DFT results

* gaseous HfCp2H, name: bis(cyclopentadienyl)hydridohafnium: ωB97X-D3(BJ) zero-point energy correction 4.765 eV
* gaseous FeCl2(CO)3⁻, doublet, anion of: tricarbonyldichloroiron: ωB97X-D3(BJ) zero-point energy correction 0.735 eV
* gaseous GaH2(NHtBu)⁺, doublet, cation of: (tert-butylamido)dihydridogallium: ωB97X-D3(BJ) zero-point energy correction 4.115 eV
* gaseous TeF3⁻, singlet, anion of: tellurium trifluoride: ωB97X-D3(BJ) zero-point energy correction 0.129 eV
* gaseous CCl3O, name: trichloromethoxy radical: ωB97X-D3(BJ) zero-point energy correction 0.296 eV, lowest harmonic vibrational frequency 214 1/cm, largest harmonic wavenumber 1155 1/cm
* gaseous Si(OMe)3(OEt), name: ethoxytrimethoxysilane: ωB97X-D3(BJ) zero-point energy correction 5.487 eV
* gaseous IrCp(CO)(PF3)⁻, doublet, anion of: carbonyl(cyclopentadienyl)(trifluorophosphine)iridium: ωB97X-D3(BJ) zero-point energy correction 2.738 eV
* gaseous InF3(CO)⁺, doublet, rearranged, cation of: carbonyltrifluoroindium: ωB97X-D3(BJ) zero-point energy correction 0.336 eV, lowest harmonic vibrational frequency 41 1/cm, largest harmonic wavenumber 2105 1/cm
* gaseous BH2(NMe2)⁺, doublet, cation of: (dimethylamino)borane: ωB97X-D3(BJ) zero-point energy correction 2.773 eV
* gaseous SiFClBr⁺, singlet, cation of: bromochlorofluorosilyl radical: ωB97X-D3(BJ) zero-point energy correction 0.181 eV
* gaseous PbOF⁻, singlet, anion of: fluorooxolead: ωB97X-D3(BJ) zero-point energy correction 0.080 eV
* gaseous Si(OH)(OtBu)2, name: bis(tert-butoxo)(hydroxo)silicon: ωB97X-D3(BJ) zero-point energy correction 7.317 eV
* gaseous TeO2(OH), name: hydroxodioxotellurium: ωB97X-D3(BJ) zero-point energy correction 0.488 eV, lowest harmonic vibrational frequency 101 1/cm, largest harmonic wavenumber 3808 1/cm
* gaseous VOBr2, name: dibromooxovanadium: ωB97X-D3(BJ) zero-point energy correction 0.138 eV
* gaseous CoCl2(PMe3)⁺, triplet, cation of: dichloro(trimethylphosphine)cobalt: ωB97X-D3(BJ) zero-point energy correction 3.231 eV
* gaseous SiMe2(NC4H8)⁺, singlet, cation of: dimethyl(pyrrolidino)silicon: ωB97X-D3(BJ) zero-point energy correction 5.332 eV
* gaseous PMe2(NCO), name: (isocyanato)dimethylphosphine: ωB97X-D3(BJ) zero-point energy correction 2.450 eV
* gaseous Zr(NMe2)3⁺, singlet, cation of: tris(dimethylamido)zirconium: ωB97X-D3(BJ) zero-point energy correction 6.752 eV
* gaseous 4-MeOC6H4NH2⁺, doublet, cation of: 4-methoxyaniline: ωB97X-D3(BJ) zero-point energy correction 4.143 eV
* gaseous SbH2(tBu), name: (tert-butyl)dihydridoantimony: ωB97X-D3(BJ) zero-point energy correction 3.698 eV
* gaseous LaCl2I⁻, doublet, anion of: dichloroiodolanthanum: ωB97X-D3(BJ) zero-point energy correction 0.052 eV
* gaseous 1,4-C6H4(NH2)2⁺, doublet, cation of: 1,4-diaminobenzene: ωB97X-D3(BJ) zero-point energy correction 3.715 eV
* gaseous SnF(NH2)3, name: triamidofluorotin: ωB97X-D3(BJ) zero-point energy correction 2.137 eV
* gaseous AlS⁻, singlet, anion of: aluminium monosulfide: ωB97X-D3(BJ) zero-point energy correction 0.037 eV, harm. freq. 602 1/cm
* gaseous IrF2(OH)⁺, doublet, cation of: difluoro(hydroxo)iridium: ωB97X-D3(BJ) zero-point energy correction 0.518 eV, lowest harmonic vibrational frequency 172 1/cm, largest harmonic wavenumber 3602 1/cm
* gaseous Zn(OH)(Me-amd)⁺, doublet, cation of: (N,N'-dimethylacetamidinato)(hydroxo)zinc: ωB97X-D3(BJ) zero-point energy correction 3.894 eV
* gaseous Ru(C2Me2)(CO)4⁺, doublet, cation of: (2-butyne)tetracarbonylruthenium: ωB97X-D3(BJ) zero-point energy correction 3.312 eV
* gaseous GaH2(NH3), name: amminedihydridogallium: ωB97X-D3(BJ) zero-point energy correction 1.383 eV, lowest harmonic vibrational frequency 116 1/cm, largest harmonic wavenumber 3631 1/cm
* gaseous Ru(EtCp)(CO), name: carbonyl(ethylcyclopentadienyl)ruthenium: ωB97X-D3(BJ) zero-point energy correction 4.072 eV
* gaseous GaCl2(OH), name: dichloro(hydroxo)gallium: ωB97X-D3(BJ) zero-point energy correction 0.448 eV, lowest harmonic vibrational frequency 126 1/cm, largest harmonic wavenumber 3893 1/cm
* gaseous SiF2Br2⁺, doublet, cation of: dibromodifluorosilane: ωB97X-D3(BJ) zero-point energy correction 0.239 eV, lowest harmonic vibrational frequency 139 1/cm, largest harmonic wavenumber 1095 1/cm
* gaseous WF6(SMe2)⁻, doublet, in loosely held pieces, anion of: (dimethyl sulfide)hexafluorotungsten: ωB97X-D3(BJ) zero-point energy correction 2.430 eV